First-principles data

We ran harmonic transition-state theory on RPBE//rev-vdW-DF2 on Si$_{2}$H$_{6}$(a) → SiH$_{3}$SiH$_{2}$(a) + H(a) on the Mo(110) surface with a preadsorbed fluorine density of 7.1 atoms/nm² (1.12 nm² cell) (remark: the layer rearranges into a higher form than its reference, and a lower one may exist; an adsorbate has partly split; the barrier may be far too high, as the path may not begin at the reactant's lowest pose) and found that its log10 k$_{b}$ (s⁻¹ per site, unit coverages) at 300 °C is 0.0. When scission of surface-bound CCH$_{2}$CH$_{2}$CCCHCHC into surface-bound CCH$_{2}$CH$_{2}$C and CCHCHC on Ir(111) predosed with O to 5.8 atoms/nm² (1.03 nm² cell) is calculated with harmonic transition-state theory on optB88-vdW//rev-vdW-DF2 (remark: the same calculation in rev-vdW-DF2 missed its lab check on clean surfaces' barriers; the barrier may be too high, as the path starts above the reactants' lowest state; the layer rearranges into a higher form than its reference, and a lower one may exist), the log10 k$_{b}$ (s⁻¹ per site, unit coverages) at 300 °C is 0.1. We ran harmonic transition-state theory on optB88-vdW//rev-vdW-DF2 on the reaction Al(hfac)(CH3)* → Al(CH3)* + hfac* on Al-terminated θ-CuAl2(001) (hfac: hexafluoroacetylacetonate) (remark: the same calculation in rev-vdW-DF2 missed its lab check on barriers; the surface itself rearranges; the saddle has no imaginary mode on a rigid slab; the barrier may be too low, as DFT didn't follow the whole path) and found that its log10 k$_{b}$ (s⁻¹ per site, unit coverages) at 300 °C is 2.7. When Ti(NH$_{3}$)Br$_{4}$(a) → TiBr$_{4}$(a) + NH$_{3}$(a), TiN(100), N/Ti termination is calculated with harmonic transition-state theory on rev-vdW-DF2 (remark: this method missed its lab check on barriers; a lower minimum than the products' lies just after the saddle; only an estimate, as no saddle converged), the log10 k$_{b}$ (s⁻¹ per site, unit coverages) at 300 °C is 8.1. When the conversion of Si$_{2}$H$_{6}$* and F* into SiH$_{3}$SiH$_{2}$* and HF* over the silicon-terminated (10$\bar{1}$1) facet of hexagonal MoSi$_{2}$ is calculated with harmonic transition-state theory on r²SCAN+rVV10//rev-vdW-DF2 (remark: the same calculation in rev-vdW-DF2 missed its lab check on barriers; a bond is so stretched that an adsorbate may be little more than its pieces), the log10 k$_{b}$ (s⁻¹ per site, unit coverages) at 300 °C is 1.2. When dissociation of adsorbed Si$_{2}$Cl$_{6}$ into adsorbed SiCl$_{2}$SiCl$_{3}$ and an adsorbed Cl atom on Si-terminated IrSi(011) (axes b < a < c) is calculated with harmonic transition-state theory on RPBE//rev-vdW-DF2, the log10 k$_{b}$ (s⁻¹ per site, unit coverages) at 300 °C is -7.6 and the log10 of the reactive uptake coefficient per gas-surface collision at T = 300 °C is -18.2. When the reaction Co(iPr-amd)2* → Co(CH3CH(CH2)NC(CH3)NCH(CH3)CH3)(iPr-amd)* + H* on Al/Co-terminated CoAl(110) (iPr-amd: N,N'-diisopropylacetamidinate) is calculated with harmonic transition-state theory on rev-vdW-DF2 (remark: this method missed its lab check on barriers), the log10 k$_{b}$ (s⁻¹ per site, unit coverages) at 300 °C is -2.6 and the log10 of the reactive uptake coefficient per gas-surface collision at T = 300 °C is 0.0. When the surface reaction AlH(CH$_{3}$)$_{2}$* + TaCl$_{5}$* ⟶ AlH(CH$_{3}$)$_{2}$Cl* + TaCl$_{4}$* on the Al-terminated Al$_{3}$Ta(110) slab is calculated with harmonic transition-state theory on r²SCAN+rVV10//rev-vdW-DF2 (remark: the same calculation in rev-vdW-DF2 missed its lab check on barriers; the program warned about an electronic state), the log10 k$_{b}$ (s⁻¹ per site, unit coverages) at 300 °C is 1.4. We ran harmonic transition-state theory on r²SCAN+rVV10//rev-vdW-DF2 on the elementary step *CH$_{2}$N → *HCN + *H on the Si/Ti-terminated (131) facet of TiSi$_{2}$ (C54 structure, a < b < c) (remark: the same calculation in rev-vdW-DF2 missed its lab check on barriers; the surface itself rearranges) and found that its log10 k$_{b}$ (s⁻¹ per site, unit coverages) at 300 °C is 9.0. When the elementary step cyclo[C(CH$_{2}$CH$_{3}$)(SiH$_{3}$)CHCHCHCH]_ads → cyclo[C(CH$_{2}$CH$_{3}$)(SiH$_{2}$)CHCHCHCH]_ads + H_ads at the Si-terminated CoSi$_{2}$(111) surface is calculated with harmonic transition-state theory on RPBE//rev-vdW-DF2, the log10 k$_{b}$ (s⁻¹ per site, unit coverages) at 300 °C is -2.4 and the log10 of the reactive uptake coefficient per gas-surface collision at T = 300 °C is -19.8. We ran harmonic transition-state theory on RPBE//rev-vdW-DF2 on *SiCl(CH$_{3}$)$_{3}$ → *Si(CH$_{3}$)$_{3}$ + *Cl over Ni(111) and found that its log10 k$_{b}$ (s⁻¹ per site, unit coverages) at 300 °C is 1.4 and its log10 of the reactive uptake coefficient per gas-surface collision at T = 300 °C is -16.6. When *AlH$_{2}$I → *AlH$_{2}$ + *I on the Al/Rh-terminated RhAl(110) facet is calculated with harmonic transition-state theory on RPBE//rev-vdW-DF2 (remark: the barrier may be far too high, as the path may not begin at the reactant's lowest pose; the saddle is mainly another motion than the bond's breaking), the log10 k$_{b}$ (s⁻¹ per site, unit coverages) at 300 °C is 6.7 and the log10 of the reactive uptake coefficient per gas-surface collision at T = 300 °C is 0.0.